In2SbAs (P-4m2) was studied in DFT (LDA), where its formation energy per atom equals -0.12 eV atom⁻¹.

LuTi2Al3Ga (Fmm2, no. 42) was studied in PET-OMAD-S (machine-learned potential), where its formation energy per atom equals -0.44 eV atom⁻¹.

NbVO5 (Ama2, no. 40) was studied in hybrid DFT (HSE06), where its formation energy per atom equals -2.55 eV atom⁻¹.

Within hybrid DFT (HSE06), Zr3GeO8 (P-43m, no. 215) is found to have a formation energy per atom of -3.13 eV atom⁻¹.

GeSSe (P-3m1, no. 164) was studied in LDA+SOC (remark: doubtful: it includes the strain energy of another functional's geometry), where its formation energy per atom equals -0.22 eV atom⁻¹.

Within SCAN, FeCu3C6N6 (P-31m, no. 162) (remark: doubtful: it includes the strain energy of another functional's geometry) is found to have a formation energy per atom of 0.27 eV atom⁻¹.

Within optPBE-vdW, BaZn2GaSn (I4mm, no. 107) is found to have a formation energy per atom of -0.42 eV atom⁻¹.

BaPdO3 (P63mc) was studied in DFT (r2SCAN), where its formation energy per atom equals -1.65 eV atom⁻¹.